## Al2O3: α-Al2O3 with 1 C, 2 O and 2 H added, and 1 Al removed, in charge state −1, structure e5f225
PBEsol results
E_rel (start = 0): 0.17 eV

## orthorhombic Au₂Cu₂Ba₃ (Imm2)
PBE results
volume per atom: 31 Å³ per atom

## Rb3PdF5 (P4/mbm)
r2SCAN results
formation energy from the elements: -2.5 eV/atom

## CH₂-bridged dimer H–Si(O)(O)–CH₂–Si–CH₃
PBE results
strain and steric energy penalty: 1.24 eV per dimer
ionization energy: 3.93 eV

## fourfold-coordinated Cl adjacent to Ti and Si in Y₂O₃ at Δμ(O) = −4.2 eV
HSE06 results
remark: Fermi level 2 eV below the conduction edge
ΔE_form: 1.61 eV

## GeO2 with 40% SnO2, doped with 10^18.3 cm⁻³ N, grown at 700 °C with anion share 0.9 and 10^−0.5 bar of hydrogen
r²SCAN results
remark: hydrogen from H2 or its compound with the anion, whichever gives it the lower chemical potential; an upper limit
log₁₀(solubility/cm⁻³): 10.00

## orthorhombic LiSb₃O₈ (Cmmm)
r²SCAN+rVV10 results
formation energy from the elements: -1.7 eV/atom

## Na3TbCl6 (P21/c)
r²SCAN+rVV10 results
ρ: 3.00 g/cm³
formation energy with respect to competing phases: 13 meV atom⁻¹

## SnS grown at 500 °C (anion share 0) with Na at a doping level of 10^16 cm⁻³
r²SCAN results
log₁₀(p/cm⁻³): 19.34
acceptor binding energy: 0.00141 eV
decimal logarithm of the compensation charge density in cm⁻³: 14.7
supersaturation in energy terms: -0.883 eV

## rhombohedral In₂Cu₄Mg₃ (R3̄m)
r2SCAN results
formation energy from the elements: -0.1 eV/atom

## cubic Be₂PtOs (Fm3̄m)
r2SCAN results
net spin moment: 0.0 μ_B/atom

## WSe₂–40% WS₂ solid solution with 10^19.5 cm⁻³ Nb doping, grown at 700 °C (anion share 0.8)
HSE06 defect energies with mass action results
log₁₀(p/cm⁻³): 18.53
supersaturation in energy terms: -0.488 eV

## cubic cesium hexafluoroaurate (F4̄3m)
r2SCAN results
ρ: 3.89 g/cm³
formation energy with respect to competing phases: 31 meV atom⁻¹
cohesive energy (E_coh): 2.82 eV/atom

## hexagonal Cu₂NaSi (P6₃/mmc)
r2SCAN results
formation energy from the elements: -0.1 eV/atom

## monoclinic TlPdRa (C2/m)
r2SCAN results
formation energy from the elements: -0.5 eV/atom

## trigonal Ca₄BaSb₃ (0001) surface (P3̄1m), another cut
PBE results
remark: may be polar
E_surf: 0.5 J/m2